PBEsol predicts that rock salt lithium bromide (No. 225) has a bulk modulus of 29 GPa. In experiments on LiBr (Fm-3m), the bulk modulus is 23.8 GPa (NaCl structure, 298 K, adiabatic).

MACE-MPA-0 (machine-learned potential) predicts that MgHg4S5 (I-4m2) has a formation energy of -0.39 eV per atom.

PET-MAD-S 1.6 (machine-learned potential) gives ReWO6 (No. 123) a volume of 13.4 Å³ per atom.

r2SCAN gives R8 germanium (remark: doubtful: it includes the strain energy of another functional's geometry) an energy relative to the P43212 structure of 4.98 meV/atom.

Tersoff (force field) gives zinc blende ZnO (-1.5% axial strain in the [111] direction) a lowest optical phonon at the zone centre (negative if imaginary) of 664.9 cm⁻¹.

LDA (VWN) predicts that 6R-tantalum disulfide (No. 160) (starting from R3m structure 2) (remark: doubtful: it includes the strain energy of another functional's geometry) has an energy relative to the trigonal prismatic (2H) structure of 3.38 meV/atom.

SevenNet-0 (machine-learned potential) predicts that Zn2HfGeO6 (R3) has a lowest optical phonon at the zone centre (negative if imaginary) of 86.04 cm⁻¹.

PBE gives ordered W0.8Mo0.2N (No. 38) a calculated band gap of 0.00 eV.

MACE-MPA-0 (machine-learned potential) gives Hf3SiO8 (No. 12) (+2% isotropic strain within the (010) plane) a volume of 11.7 Å³ per atom.

Stillinger-Weber (force field) predicts that cadmium sulfide (No. 156) (+1.5% isotropic strain within the (0001) plane) has an energy relative to the unstrained cell of 4.705 meV/atom and a mean in-plane stress, positive in tension of 1.982 GPa.

PET-OMat-S (machine-learned potential) gives gallium nitride (+1% isotropic strain within the (0001) plane) an energy relative to the unstrained cell of 3.017 meV/atom and a mean in-plane stress, positive in tension of 4.039 GPa.

PBE+U predicts that hafnium silicate (No. 5) (remark: doubtful) has a hole mass (harmonic mean over directions) of 2.074 m_e.

vdW-DF-cx gives alpha-PbO2-type magnesium hydride a hole mass (harmonic mean over directions) of 1.201 m_e.

PBE+U gives CrAgS2O8 (No. 12) a volume of 13.7 Å³ per atom.

HSE06 predicts that ordered W0.5Mo0.5Se0.5Te1.5 (No. 156) (-1.6% isotropic strain within the (0001) plane) has a calculated smallest direct gap of 1.290 eV.

LDA predicts that Ru3O4 (No. 227) (remark: doubtful: it includes the strain energy of another functional's geometry) has a formation energy of -0.71 eV per atom.